crystal, symmetry, system, theory, result
MgPtSc₂O₆, R3̄, at 300 kelvin, r²SCAN, lattice contribution to the thermal conductivity parallel to a 12 W/m-K; κph ∥ b 12 W/m-K; lattice thermal conductivity κl in the c direction 14 W/m-K
Li₂BaSiS₄, I4̄2m, at 600 kelvin, r²SCAN, κL 1.6 W/m-K; monoisotopic lattice thermal conductivity 1.6 W/m-K; lattice thermal conductivity at a crystallite size of 100 nm 1.3 W/m-K; thermal diffusivity of the lattice 0.88 mm²/s; constant-volume volumetric heat capacity ρc_v 1.81 MJ/(m³ K); Cv-weighted anharmonic phonon linewidth as % of frequency 6.7